Calculations on Nd2CoOs3 (R-3m) with r2SCAN yield a volume of 18.3 A^3/atom.